| Formula | Case | Functional | Remark | Result |
|---|---|---|---|---|
| adsorbate-free Cu (111) facet | C atom (bonded to 3 H and N; one of 8 alike) of intact adsorbed Ti(NMe2)4, coverage 0.67 per nm² | r2SCAN+rVV10 | - | min. C-H bond distance 1.09 angstrom; largest bonded C–H distance 1.10 angstrom; d(C–N) 1.46 angstrom; vertical distance above the highest heavy atom of the adsorbate-free surface 3.3 angstrom |
| bare Ta(110) | C atom (bonded to 3 H and N; one of 6 alike) of intact adsorbed HfCp(NMe2)3, coverage 0.81 per nm² | r2SCAN+rVV10 | partly dissociated, with a bond stretched by over 18% | min. C-H bond distance 1.09 angstrom; largest bonded C–H distance 1.10 angstrom; d(C–N) 1.47 angstrom; vertical distance above the highest heavy atom of the adsorbate-free surface 3.3 angstrom |
| Si(100)-(2×1), with one F on each dimer atom | C atom (in C2H6N; bonded to 3 H and N; one of 2 alike) of reacted Ti(NMe2)4 (split into C6H18FN3Ti (with F from the slab, with no bond to the surface) and C2H6N (on Si)), coverage 0.85 per nm² | r2SCAN+rVV10 | other products may be lower | min. C-H bond distance 1.08 angstrom; largest bonded C–H distance 1.10 angstrom; d(C–N) 1.46 angstrom; vertical distance above the highest heavy atom of the adsorbate-free surface 0.8 angstrom |
| adsorbate-free W (110) facet | C atom (bonded to 2 H, C and Al, and to W of the surface; C-C 1.52 Å, C-Al 2.16 Å, C-surface W 2.44 Å) of intact adsorbed AlEt3, coverage 0.88 per nm² | r2SCAN+rVV10 | at best metastable, as a reacted form is lower | min. C-H bond distance 1.10 angstrom; largest bonded C–H distance 1.12 angstrom; vertical distance above the highest heavy atom of the adsorbate-free surface 2.5 angstrom |
| pristine (-111) facet of m-ZrO2 | C atom (bonded to 2 H, C and Ga; C-C 1.53 Å, C-Ga 1.99 Å) of intact adsorbed GaEt3, coverage 0.75 per nm² | r2SCAN+rVV10 | - | min. C-H bond distance 1.09 angstrom; largest bonded C–H distance 1.10 angstrom; vertical distance above the highest heavy atom of the adsorbate-free surface 2.9 angstrom |